Compound, Method, Remark, Result
GeSe(100) on a La2SiO5(100) substrate, r2SCAN+rVV10, -, W_sep 0.65 J/m2; shortest nearest-neighbor distance across the interface 1.92 Å; interface dipole (ID) 1.71 eV
SiSe2(010) on an InN(11-20) substrate, r2SCAN+rVV10, -, W_sep 0.45 J/m2; shortest nearest-neighbor distance across the interface 2.97 Å; interface dipole (ID) -0.73 eV
Tl(0001) bonded to MoB2(01−12), r2SCAN+rVV10, -, W_sep 1.88 J/m2; work of adhesion (capped at twice the metal surface energy) 0.94 J/m2; contact angle θ 0 degrees; interfacial separation 2.04 Å
Ag2BaSnSe4(010) on an InAs(111)A substrate, r2SCAN+rVV10, -, W_sep 0.84 J/m2; shortest nearest-neighbor distance across the interface 2.50 Å; interface dipole (ID) 0.46 eV
ScNiBi(110) on a K2S(110) substrate, r2SCAN+rVV10, -, W_sep 0.87 J/m2; shortest nearest-neighbor distance across the interface 2.26 Å; interface dipole (ID) 2.63 eV
ScAl3N4(010) [wurtzite (11-20)] on a GaAs(110) substrate, r2SCAN+rVV10, -, W_sep 1.08 J/m2; shortest nearest-neighbor distance across the interface 1.91 Å; interface dipole (ID) -1.31 eV
Ti5Te4(100) on a BaCu2O2(100) substrate, r2SCAN+rVV10, this method failed a lab check: work of separation, W_sep 0.73 J/m2
MoO3(100) on a Cu2GeSe3(010) substrate, r2SCAN+rVV10, -, W_sep 0.43 J/m2; shortest nearest-neighbor distance across the interface 1.88 Å; interface dipole (ID) 1.50 eV